Formula; Symmetry; Case; Method; Remark; Activation energy for migration in three dimensions [eV]; Energy of the highest solute–vacancy exchange transition state above the lowest-energy solute–vacancy pair [eV]; Vacancy–solute binding energy, positive for attraction [eV]
Re; P6₃/mmc; Cu diffusion by exchange with a vacancy, substitutional on the Re site, paired with V_Re; PBEsol on r2SCAN geometries; not checked against measurements; 1.78; 1.66; 0.12